Compound & System & Theory & Si-H Wiberg bond order (bond to the leaving group) & net atomic charge of the silicon centre from intrinsic atomic orbitals [e] & IAO partial charge of the leaving hydrogen atom [e] \\
\hline
the intermediate in the aqueous oxidation of the Si-H bond of Si(OSiH3)2(SiH3)-H (a cluster model of silicon's native oxide) by peracetic acid with HF & 3 further explicit waters, etchant at 1 mol/L, its parts already together, multistep oxidation; at this point: adduct & ωB97M-V/SMD//B3LYP-D4 & 0.83 & 1.21 & -0.20 \\